GGA-PBEsol run on ScNbSn4 in F222, +1% biaxial strain in the (010) plane finished: longest Sc bond length in the first coordination shell = 3.212 angstrom, relative change in the (010) interplanar spacing = -0.351 %
DFT-LDA run on LaYSc2O6 in Cm, No. 8, -1% biaxial strain in the (001) plane finished: longest Sc bond length in the first coordination shell = 2.235 angstrom, relative change in the (001) interplanar spacing = 1.249 %
GGA-PBE run on ScPb2TaO6 in Pmm2, No. 25, -2% uniaxial strain along [001] finished: longest Sc bond length in the first coordination shell = 2.192 angstrom, average Poisson strain = 0.492 %
GGA-PBE run on InGaScAlO6 in Cm, No. 8, +0.75% biaxial strain in the (001) plane finished: longest Sc bond length in the first coordination shell = 2.283 angstrom, relative change in the (001) interplanar spacing = -0.448 %
GGA-PBEsol run on LuScSi2O7 in C2, No. 5, +1.2% biaxial strain in the (100) plane finished: longest Sc bond length in the first coordination shell = 2.135 angstrom, relative change in the (100) interplanar spacing = -1.018 %
GGA-PBE run on Sc5AlN6 in C2/m, -0.5% uniaxial strain along [100] finished: longest Sc bond length in the first coordination shell = 2.312 angstrom, average Poisson strain = 0.108 %
GGA-PBE run on Sc3V3Bi2 in Amm2, at 2 GPa (remark: doubtful) finished: longest Sc bond length in the first coordination shell = 3.205 angstrom, volumetric strain = -2.484 %
r2SCAN meta-GGA run on Sc2InAl2N5 in Immm, No. 71, -1.5% uniaxial strain along [100] finished: longest Sc bond length in the first coordination shell = 2.280 angstrom, average Poisson strain = 0.313 %
GGA-PBE run on YScSi2O7 in C2, -1.5% biaxial strain in the (001) plane finished: longest Sc bond length in the first coordination shell = 2.168 angstrom, relative change in the (001) interplanar spacing = 1.568 %
GGA-PBEsol run on YSc2AlN4 in C2, +0.75% biaxial strain in the (100) plane finished: longest Sc bond length in the first coordination shell = 2.341 angstrom, relative change in the (100) interplanar spacing = -0.352 %
GGA-PBEsol run on ScInAl2N4 in Pm, No. 6, +1.5% biaxial strain in the (100) plane finished: longest Sc bond length in the first coordination shell = 2.155 angstrom, relative change in the (100) interplanar spacing = -1.823 %
GGA-PBEsol run on MgScGe2 in Amm2 finished: longest Sc bond length in the first coordination shell = 2.999 angstrom